{"compound": "hcp-Ru STGB (11-21)[1-100] with Cr solute", "system": "area per solute atom of 0.84 nm²", "method": "DFT-PBEsol", "remark": "the same calculation in r2SCAN missed its lab check", "segregation energy at the preferred site with respect to the substitutional position in bulk Ru (negative = exothermic) [eV]": -0.21}